First-principles data

## Ga<sub>2</sub>AlP<sub>2</sub>As(010) (Imm2), film 7.8 angstroms in thickness
PBE0@PBE results
calculated bandgap energy: 2.51 eV

## cristobalite-type germanium dioxide(001) (P4<sub>1</sub>2<sub>1</sub>2), film 7.2 angstroms in thickness
HSE06@PBE results
calculated bandgap energy: 3.82 eV
experiment: bulk GeO2 (amorphous): optical gap = 5.6 eV (absorption edge, fused glass)

## GeTiO<sub>3</sub> (R-3)
rev-vdW-DF2 results
calculated bandgap energy: 1.08 eV

## α-magnesium chloride (R-3m), two-dimensional structure, thickness of 3 layers
PBE+D3 results
calculated bandgap energy: 5.70 eV
experiment: bulk MgCl2 (R-3m): band gap = 9.2 eV